Simulation summary

Crystal	Space group	Case	Method	Remark	Result
BaCo0.25Mg0.75F4	Cmc21	random alloy	r2SCAN+U	-	formation energy per atom -3.85 eV per atom
PbxFe1−xS (x = 0.75)	Fm-3m	randomly substituted solid solution	r2SCAN+rVV10	The cell didn't keep the structure that is given, since its atoms lie 0.40 Å (rms) from their sites and it was strained by 4%, so its values are those of a distorted form	avg. interatomic distance for bonded Pb–S pairs 2.98 Å; avg. interatomic distance for bonded Fe–S pairs 2.81 Å
FeRh4Si2	R-3m	(01-12) surface, ending in half a plane of Fe over 2 Rh	r²SCAN	-	mean in-plane tensile surface stress 2.6 N/m
CoCs2O3	Cmce	(001) surface, top layer CsO, then CsO and Co	r2SCAN+U	-	mean in-plane tensile surface stress 0.4 N/m
X2-Y2SiO5	C2/c	interstitial Si, in the growth that favours it most	r2SCAN with HSE06 band edges	-	formation energy at the VBM for charge state +4 -10.62 eV; formation energy at the VBM for charge state +3 -6.94 eV; formation energy at the VBM for charge state +2 -4.47 eV; formation energy at the VBM for charge state +1 0.50 eV; formation energy at the VBM for charge state 0 4.45 eV; formation energy at the VBM for charge state -1 9.91 eV
alpha-Sn4Ir	-	dilute Mn dopant	r²SCAN	it replaces Sn	enthalpy of solution at saturation 0.04 eV; solute misfit volume -5.9 Å³ per solute atom; solute magnetic moment 4.3 Bohr magnetons
GaTeCl	Pnnm	Ga on Te's site	r2SCAN+rVV10 with HSE06 band edges	further charges may be stable; From another starting structure this defect rearranged the whole cell, so a lower form exists, its energies are upper limits, and its levels may be wrong	ZPL position for hole capture by a center of charge 0 1.55 eV; relaxation energy for hole capture in charge state 0 0.92 eV; mean phonon energy Eph for capture of a hole by the 0 charge state 13 meV; S (Huang–Rhys, lower bound) for h⁺ capture at q = 0 69.4; classical barrier for nonradiative hole capture in charge state 0 0.11 eV; emission peak energy for radiative hole capture in charge state 0 0.62 eV
periclase (MgO)	-	pair made of the hydrogen interstitial and scandium incorporated on the magnesium sublattice	PBE0	-	transition level (2+/0) above Ev 4.40 eV